DFT results

Ge3 Hf1 O8 [Cm]; PBEsol; energy of formation: -2.04 eV/atom
Ga2Al2P3As [Amm2]; PET-OMat-S (machine-learned potential); energy of formation: -0.49 eV/atom
Ge9 Si1 [R3m], +1% strain applied along the [112̄0] axis; GFN1-xTB (tight binding) (remark: doubtful: the gap is so narrow that the bands may be crossed or inverted); theoretical band gap: 0.02 eV
C1 Ge1 Si2 [I4̄2d], under biaxial strain of +2% in the (001) plane; r2SCAN; hole mass (harmonic mean over directions): 0.408 m_e; mean in-plane stress, positive in tension: 4.814 GPa
Mg3 O7 Zn4 [R3m], (112̄0) plane strained biaxially by +2%, remaining dimensions unchanged; PBE; hole mass (harmonic mean over directions): 0.728 m_e; energy relative to the unstrained cell: 8.089 meV/atom; mean in-plane stress, positive in tension: 5.301 GPa
Al4 As5 Ga1 [R3m], under biaxial strain of +3.6% in the (0001) plane; PET-MAD-S 1.6 (machine-learned potential); energy relative to the unstrained cell: 27.14 meV/atom; mean in-plane stress, positive in tension: 4.994 GPa
MnSiN2 [Cm]; HSEsol; largest spin moment on one atom: 3.914 μB
copper monoxide [P4₂/mmc], +1% strain applied along the [110] axis; PBE; lattice constant a: 2.951 Å; lattice constant c: 5.148 Å; density: 5.893 g/cm³; mean distance to the nearest neighbour: 1.958 Å; shortest distance from O to its first shell of neighbours: 1.958 Å; longest distance from O to its first shell of neighbours: 1.958 Å; vs measured: unstrained CuO (tenorite, C2/c): density 6.4 g/cm³
Al2 Ga1 In5 N8 [Cm]; r2SCAN; volume: 13.6 Å³/atom
C2 N2 Nb3 Ta1 [I4/mmm], under biaxial strain of -1% in the (001) plane; vdW-DF-cx; density of states within about 0.2 eV of the Fermi level: 0.409 states/eV per atom
Cl2 O1 Sr2 [Cmmm]; r2SCAN; lattice constant a: 5.064 Å; lattice constant b: 13.68 Å; lattice constant c: 3.473 Å; density: 3.618 g/cm³; mean distance to the nearest neighbour: 2.706 Å
Ga3 N4 Y1 [Cmmm]; PET-MAD-S 1.6 (machine-learned potential); volume: 10.7 Å³/atom
Ge2 Se1 Te1 [P4/mmm]; rSCAN; theoretical band gap: 0.00 eV
hafnium titanate [Pmmm], under biaxial strain of +2% in the (001) plane; PET-MAD-S 1.6 (machine-learned potential); energy relative to the unstrained cell: 16.25 meV/atom; mean in-plane stress, positive in tension: 10.90 GPa
B3 N5 Sb2 [R3m], -1% strain applied along the [0001] axis; PBEsol; density of states within about 0.2 eV of the Fermi level: 0.261 states/eV per atom; energy relative to the unstrained cell: 1.030 meV/atom; uniaxial stress, positive in tension: -3.721 GPa
Hf1 O8 Sn1 Zr2 [P4̄m2]; PBEsol; volume: 11.2 Å³/atom